Sr2Pb intermetallic [No. 62] was studied in HSE06, where its computed lowest direct bandgap equals 0.194 eV. Within N12-SX, the (001) surface of KBr3 [P-1] (14.0 Å film) is found to have a computed lowest direct bandgap of 3.015 eV. Within HSEsol, the (110) face of Ba2MgBi2 intermetallic [No. 36] (d_slab = 14.4 Å) is found to have a computed lowest direct bandgap of 0.952 eV. Within HSE06, the (101) surface of Lu2MoO6 [I-42m] (3.9 Å film) is found to have a computed lowest direct bandgap of 5.257 eV. Ba3Se2Po [P-3m1] was studied in PBEsol, where its computed lowest direct bandgap equals 1.622 eV. Within HSE06, InAlAsSb [No. 156] is found to have a computed lowest direct bandgap of 0.364 eV. A (100) thin film of K2CdSiTe4 (thickness ≈ 13 Å, indices referred to the ordered cell, S substituted for the outermost Te) was studied in HSE06, where its computed lowest direct bandgap equals 2.498 eV. The (010) surface of ScIn3S6 [P21/m] (3.8 Å film) was studied in PBEsol, where its computed lowest direct bandgap equals 1.717 eV. Within HSE06, RaPbTeO6 [No. 149] is found to have a computed lowest direct bandgap of 3.354 eV. Within MGGAC, the (11-20) face of InSbTe2 [No. 160] (d_slab = 10.7 Å) (remark: doubtful: the gap is so narrow that the bands may be crossed or inverted) is found to have a computed lowest direct bandgap of 0.268 eV. SrH4N2 [No. 141] was studied in optB88-vdW, where its computed lowest direct bandgap equals 2.435 eV. Within AM05, the bismuth fluoride BiF3 [No. 62] is found to have a computed lowest direct bandgap of 4.501 eV.